Simulation summary

| Formula | Case | Functional | Remark | Result |
|---|---|---|---|---|
| clean monoclinic HfO2(-111) surface | Ga atom (in C4H10Ga; bonded to 2 C, and to 2 O of the surface) of the adsorbed product of the step GaEt3 → GaEt2* + Et*, at a coverage of 0.76/nm² | r2SCAN+rVV10 | the product may have lower forms | shortest Ga–C bond length 1.97 Å; d_max(Ga–C) 1.98 Å; shortest adsorbate–surface Ga–O distance 1.91 Å; d_max(Ga–O) to the surface 2.10 Å; perpendicular height above the outermost heavy atom of the adsorbate-free substrate 1.3 Å |
| bare GaN (10-10) substrate | Ga atom (bonded to 3 C, and to N of the surface) of intact adsorbed GaMe3, at a coverage of 1.01/nm² | r2SCAN+rVV10 | at best metastable, as a reacted form is lower | shortest Ga–C bond length 1.98 Å; d_max(Ga–C) 2.03 Å; distance from adsorbate Ga to the bonded surface N atom 2.09 Å; perpendicular height above the outermost heavy atom of the adsorbate-free substrate 2.0 Å |